formula, case, method, remark, thermodynamic charge-state transition energy (-1/-2) measured from the valence band top of 4H-SiC [eV]
interstitial O near the interface of SiO2 on the polar faces of 4H-SiC, "4.9 Å into the 4H-SiC from interface 2, the C face, (000-1), of 4H-SiC against SiO2, bonded to 1 C + 2 Si at charge +2, bonded to 3 Si at charge -2", HISS, one site in one model; a metastable level in HSE06; the same calculation in HSE06 missed its lab check, 2.47